Simulation summary

- anatase TiO2 with 2 Sc for Ti and 2 Cl for O in 8 formula units, lowest arrangement found, stress-free, space group P1, the ideal anatase cell's axes a ≤ b: DFT (LDA) (remark: not checked against measurements; includes local shifts around the defects) mean polar displacement of Ti along a 0.085 Å, mean polar displacement of Ti along b 0.013 Å, mean polar displacement of Ti along c 0.000 Å, ionic polarization from formal charges 4.1 μC/cm²
- methylated a-SiO2 (SiOCH model) with 2.8 Si-CH3 and 1.4 OH per nm², reaction C4H12NSi* + H2 → C4H13NSi + H* at a full inhibitor layer of bis(dimethylamino)dimethylsilane (bound by SiMe2(NMe2)2 + H* → SiC4H12N* + C2H7N; 0.7 per nm²), A = 1.45 nm², P = 10 Pa: transition-state theory on ωB97M-V//r²SCAN+rVV10 (remark: r2SCAN+rVV10 missed its lab check on layers' densities and losses; one patch of a glass that a learned potential made; the slab may have a lower form) Arrhenius activation energy of the reaction from the adsorbed state (250 °C) 2.70 eV, log10 of the rate constant of the reaction from the adsorbed state in s⁻¹ (250 °C) -16.4, log10 of the reverse rate constant in s⁻¹ (250 °C) -2.6, Arrhenius activation energy of desorption of the gaseous product (250 °C) 0.47 eV, log10 of the rate constant of desorption of the gaseous product in s⁻¹ (250 °C) 12.7, log10 of the reaction probability per collision (250 °C) -29.0
- Ir in place of one Si atom in the top plane of the Si-terminated CoSi2(111) surface, Ir relaxes off the site: r²SCAN+rVV10 on rescaled rev-vdW-DF2 geometries (remark: the same calculation in rev-vdW-DF2 missed its lab check on pure metals; the thin clean slab is slightly more stable with its upper planes slid) substitution energy (Ir taken from solid Ir, Si returned to solid Si) 0.60 eV, segregation energy (from the like site 6.1 Å deep, negative if this site is favored) 0.19 eV
- MgO (Fm-3m), interstitial Fe, charge +1, 3 unpaired electrons: hybrid DFT (HSE06) (remark: rough, as an atom is too loosely held to be harmonic) on-site force constant of Fe (softest direction) 13.0 eV/Å², on-site force constant of Fe (intermediate direction) 21.7 eV/Å², on-site force constant of Fe (stiffest direction) 31.0 eV/Å²
- the gas-phase reaction WCl3 → WCl2 + Cl: r²SCAN-D4//PBE0-D3(BJ) (remark: a ground state's spin is unsure) reaction enthalpy at 298 K 435.8 kJ/mol
- amorphous In-Ga oxide (In:Ga = 1:1), Ga atom (neighbours O at 1.84, 1.86, 1.88 and 1.91 Å; nearest metal Ga at 3.17 Å; 4.32 Å from the defect) at an O vacancy (charge +1; the missing O was bonded to 2 In and 1 Ga; nearest metals In at 1.9 Å, In at 2.0 Å, Ga at 2.3 Å, Ga at 3.6 Å and Ga at 3.6 Å): LAK on r²SCAN geometries (remark: not checked against measurements; a learned potential made the glass; the isotropic part lacks core polarization; this form is never the stable one in HSE06) isotropic ⁶⁹Ga hyperfine coupling 101 MHz, principal ⁶⁹Ga hyperfine value (smallest in size) 97.0 MHz, principal ⁶⁹Ga hyperfine value (middle in size) 97.0 MHz, principal ⁶⁹Ga hyperfine value (largest in size) 109 MHz
- gas-phase reaction SeMe(nPr) → SeMe + nPr: a collision-limit estimate on PBE0-D3(BJ) (remark: not checked against measurements) log10 of an upper bound on the high-pressure rate constant in s⁻¹ (200 °C) -8.7, log10 of an upper bound on the high-pressure rate constant in s⁻¹ (300 °C) -3.9, log10 of an upper bound on the high-pressure rate constant in s⁻¹ (400 °C) -0.5
- gas-phase reaction Al2H2(CH3)4 → 2 AlH(CH3)2: r²SCAN-D4//PBE0-D3(BJ) (remark: not checked against measurements) dissociation enthalpy at 298 K 154.8 kJ/mol
- dissociative electron attachment to gas-phase Ru(CO)2(NH3) producing Ru(CO)2⁻ and NH3: B2GP-PLYP-D3(BJ)//ωB97X-D3(BJ) (remark: not checked against measurements) thermochemical threshold energy at 0 K 0.17 eV
- regular Si-O bond near the interface of nitrided SiO2 on 4H-SiC(11-20), 0.7 Å into the amorphous SiO2 from interface 1, total charge 0, reaction: Si-O + H2O → Si-OH + H-O: DFT (r2SCAN) (remark: one path at one site in one model; may include a change elsewhere in the stack; not checked against measurements) forward barrier 1.25 eV, reverse barrier 0.30 eV, reaction energy (final less initial state) 0.95 eV
- gas-phase reaction GaCl2(NC4H8) → GaCl2 + NC4H8, NC4H8: pyrrolidino: a collision-limit estimate on ωB97M(2)//PBE0-D3(BJ) (remark: not checked against measurements) log10 of an upper bound on the high-pressure rate constant in s⁻¹ (200 °C) -15.1, log10 of an upper bound on the high-pressure rate constant in s⁻¹ (300 °C) -9.0, log10 of an upper bound on the high-pressure rate constant in s⁻¹ (400 °C) -4.7
- the gas-phase reaction Hf(CH3)2Cp2 + C6H5OH → Hf(OC6H5)(CH3)2Cp + CpH, second reactant: a molecular model of a phenolic hydroxyl; surface modeled: an oxidised carbon mask, or a resist: transition-state theory with Eckart tunneling on PW6B95-D3(BJ)//ωB97X-D3(BJ) (remark: not checked against measurements; part of the path wasn't followed, so the barrier may be higher) log10 of the rate constant in cm³ molecule⁻¹ s⁻¹ (100 °C, high-pressure limit) -26.9, log10 of the rate constant in cm³ molecule⁻¹ s⁻¹ (200 °C, high-pressure limit) -24.7, log10 of the rate constant in cm³ molecule⁻¹ s⁻¹ (300 °C, high-pressure limit) -23.2, log10 of the rate constant in cm³ molecule⁻¹ s⁻¹ (400 °C, high-pressure limit) -22.1
- decomposition of adsorbed cyclo[CH(SiI3)CHCHCHCH] to adsorbed cyclo[CH(SiI2)CHCHCHCH] and adsorbed I on Si-terminated RhSi(011) (MnP structure type, cell axes b < a < c): harmonic transition-state theory on rev-vdW-DF2 (remark: this method missed its lab check on barriers; the barrier may be too low, as DFT didn't follow the whole path) log10 of the forward rate constant in s⁻¹ (200 °C) 6.6, log10 of the forward rate constant in s⁻¹ (300 °C) 7.7, log10 of the forward rate constant in s⁻¹ (400 °C) 8.5, log10 of the backward rate constant in s⁻¹ (300 °C, per site at unit coverages) -11.4, log10 of the reaction probability per collision from the gas (300 °C) 0.0
- F + W system (two neutral atoms in free space), in the lowest electronic state located: scalar-relativistic r²SCAN energy of the next electron configuration found above the lowest (0.6 Å apart) 0.88 eV, energy of the next electron configuration found above the lowest (0.9 Å apart) 0.18 eV, energy of the next electron configuration found above the lowest (1.3 Å apart) 0.64 eV, energy of the next electron configuration found above the lowest (1.4 Å apart) 0.08 eV, energy of the next electron configuration found above the lowest (1.5 Å apart) 0.23 eV, energy of the next electron configuration found above the lowest (1.6 Å apart) 0.14 eV
- the reaction AlHI2* → AlHI* + I* on Mo(110): harmonic transition-state theory on r²SCAN+rVV10//rev-vdW-DF2 (remark: the same calculation in rev-vdW-DF2 missed its lab check on barriers; an adsorbate has partly split) log10 of the backward rate constant in s⁻¹ (300 °C, per site at unit coverages) 9.0
- amorphous InGaZnO_x (In/Ga/Zn molar ratio 2/1/1), In atom (with a share of the trapped electrons; neighbours O at 2.16, 2.17 and 2.38 Å; nearest metal Zn at 2.71 Å; 5.19 Å from the defect) at interstitial H (charge -1; as a hydroxyl; nearest metals In at 2.5 Å, In at 2.7 Å, Zn at 2.8 Å, Zn at 2.8 Å and In at 2.9 Å): r²SCAN ΔSCF (remark: not checked against measurements; a learned potential made the glass; the structure isn't a minimum in HSE06; metals trap two of the electrons, and in HSE06 such forms are almost never as stable as charge +1; includes a lasting rearrangement of the glass; without the cell's charged background, about 0.2 eV higher per unit of positive charge) core-level In 3d binding-energy shift (relative to its element's mean in the defect-free film) -0.31 eV
- low-density a-InGaZnO4 model with ρ = 5.53 g·cm⁻³, Ga atom (bonded to 4 O; 3.69 Å from the defect) at an O vacancy (charge +2; the missing O was bonded to 2 Ga and 1 Zn; nearest metals Ga at 1.8 Å, Zn at 2.0 Å, Ga at 2.1 Å, Ga at 3.3 Å and Ga at 3.7 Å): DFT (r2SCAN) (remark: not checked against measurements; a learned potential made the glass; without the cell's charged background, about 0.2 eV higher per unit of positive charge; with the core hole its sign may differ) initial-state Ga 1s binding-energy shift (relative to its element's mean in the defect-free film) 0.39 eV, initial-state Ga 1s binding-energy shift (relative to the same atom without the defect) 0.21 eV
- amorphous-phase HfO2, θ(F) = 6.7 nm⁻², reaction Hf* + 4 F* + 3 Hhfac(g) → Hf vacancy + HfF(hfac)3(g) + 3 HF(g) at a top Hf atom (originally bonded to 5 F and 1 O), A = 1.19 nm² per surface cell: r²SCAN+rVV10 (remark: this method missed its lab check on which materials etch; one patch of a glass that a learned potential made; the surface is metastable, as it has a lower form) overall reaction energy per atom removed 3.71 eV
- gaseous PHF2⁺, doublet, cation of: difluorophosphine: ωB97X-D3(BJ) harmonic wavenumber (mode 1 of 6 in ascending order) 363 cm-1, harmonic wavenumber (mode 2 of 6 in ascending order) 822 cm-1, harmonic wavenumber (mode 3 of 6 in ascending order) 864 cm-1, harmonic wavenumber (mode 4 of 6 in ascending order) 1002 cm-1, harmonic wavenumber (mode 5 of 6 in ascending order) 1098 cm-1, harmonic wavenumber (mode 6 of 6 in ascending order) 2366 cm-1
- amorphous In-Ga-Zn oxide (In:Ga:Zn = 4:2:3), In atom (with a share of the trapped electrons; neighbours O at 2.05, 2.18, 2.25, 2.29 and 2.35 Å; nearest metal In at 2.99 Å; 1.94 Å from the defect) at an O vacancy (charge 0; the missing O was bonded to 3 In and 1 Zn; nearest metals In at 1.9 Å, In at 2.2 Å, Zn at 2.3 Å, In at 2.3 Å and Zn at 3.2 Å): r²SCAN ΔSCF (remark: not checked against measurements; a learned potential made the glass; it may ionize in a larger cell) core-level In 3d binding-energy shift (relative to its element's mean in the defect-free film) -0.69 eV
- gas-phase reaction CHCCHCCF2 → CHCCCCF2 + H: a collision-limit estimate on CCSD(T)//PBE0-D3(BJ) with Lindemann falloff (remark: not checked against measurements) log10 of an upper bound on the rate constant in s⁻¹ (300 °C, in 100 Pa of N2) -14.8
- gaseous Ga(NMe2)3, name: tris(dimethylamido)gallium: ωB97X-D3(BJ) Hirshfeld charge on the Ga atom 0.55 e, Hirshfeld charge on each dimethylamido ligand -0.18 e
- amorphous In-Ga-Zn oxide (In:Ga:Zn = 2:3:1), O atom (bonded to 1 In and 2 Ga at 1.85 to 2.14 Å) (the higher in coupling of 2 such), defect-free, quenched sample 2: DFT (r2SCAN) (remark: such values missed their lab check; a learned potential made the glass) quadrupole coupling C_Q of ¹⁷O 5.99 MHz, field-gradient asymmetry η 0.47
- Si(100)-(2×1), with one H on each dimer atom, band of the twist of CH2 bonded to C and N (one mode per cell) at the reacting site after the step Si-H* + Hf(NEtMe)4 → Si-NEtMe* + HfH(NEtMe)3, 1.2 nm² cell: DFT-PBEsol (remark: the product may have lower forms) harmonic wavenumber 1284 cm-1
- amorphous In-Ga-Zn oxide (In:Ga:Zn = 10:1:1), O atom (bonded to 3 In; 2.82 Å from the defect) at interstitial H (charge -1; as H on metal; nearest metals In at 1.9 Å, In at 2.2 Å, In at 2.5 Å, In at 3.4 Å and In at 3.6 Å): DFT (r2SCAN) (remark: such values missed their lab check; a learned potential made the glass; usually not the lowest form at this charge; includes a lasting rearrangement of the glass) quadrupole coupling C_Q of ¹⁷O 5.32 MHz, field-gradient asymmetry η 0.19
- amorphous Al2O3 on amorphous InGaZn4O7, O atom (bonded to 1 Ga at 1.92 Å, 1 In at 2.17 Å and 2 Zn at 2.21 to 2.29 Å; 6.4 Å into the amorphous InGaZn4O7 from the interface) in a stack: PBEsol ΔSCF on HSE06 geometries (remark: atoms' shifts narrowly missed their lab check; one small model of the interface) core-level O 1s binding-energy shift (relative to the mean line inside the amorphous InGaZn4O7) 0.27 eV, initial-state part of the O 1s shift (relative to the mean line inside the amorphous InGaZn4O7) 0.36 eV, final-state (screening) part of the O 1s shift (relative to the mean line inside the amorphous InGaZn4O7) -0.09 eV
- ionizing collision of an electron with a free SnHBr3 molecule producing SnBr3 + H⁺ + 2e: PBE0-D3(BJ)//ωB97X-D3(BJ) (remark: not checked against measurements) thermochemical threshold energy at 0 K 16.30 eV
- a-Al2O3 with a surface OH coverage of 7.2 per nm², reaction [CH3O3S]* + MoO2Cl2 → Cl* + [CH3O3S]MoO2Cl at a full inhibitor layer of methanesulfonic acid (bound by MeSO3H + OH* → CH3SO3* + H2O; 3.6 per nm²), A = 1.11 nm², P = 10 Pa: transition-state theory on ωB97M-V//r²SCAN+rVV10 (remark: not checked against measurements; from a constrained structure, not a true saddle; one patch of a glass that a learned potential made; the slab has a lower form; the true top may be higher; with estimated vibrations) Arrhenius activation energy of the reaction from the adsorbed state (400 °C) 1.07 eV, log10 of the rate constant of the reaction from the adsorbed state in s⁻¹ (400 °C) 5.2, log10 of the reaction probability per collision (400 °C) -6.2
- Pb2ZrTiO6 (R3m), interstitial Cl: DFT (r2SCAN) (remark: this charge state isn't settled) distance from the Cl atom to its nearest neighbour, Ti (charge -1) 2.46 Å
- CuAl2 (#140), randomly distributed C interstitials, 6.2 defects per 100 lattice sites: DFT-PBEsol density of states at the Fermi level 0.29 states/(eV atom)
- the reaction Al(N(CH3)2)3F* → Al(N(CH3)2)2F* + N(CH3)2* on Al-terminated Al3Ta(110): rev-vdW-DF2 (remark: this method missed its lab check; the barrier may be too low, as DFT didn't follow the whole path) activation barrier from the adsorbed reactant 0.28 eV
- amorphous Ga-Zn oxide (Ga:Zn = 1:1), O atom (bonded to 2 Ga and 1 Zn; 3.43 Å from the defect) at an O vacancy holding two H (charge +2; as one H on metal and a hydroxyl; the missing O was bonded to 2 Ga and 2 Zn; nearest metals Ga at 1.8 Å, Zn at 2.6 Å, Zn at 2.9 Å, Ga at 3.0 Å and Zn at 3.1 Å): HSE06 on r²SCAN geometries (remark: such values missed their lab check; a learned potential made the glass) quadrupole coupling C_Q of ¹⁷O 7.08 MHz